First-principles data

an optimally tuned hybrid (PBE-based) predicts that KAgI2 (Cmc21) has an optimally tuned short-range exact-exchange fraction of 47.8 % and a spread of the Wannier function used for tuning of 2.35 Å². r²SCAN gives SrLaGaO4 (I4mm) a mean atomic volume of 13.3 A^3/atom.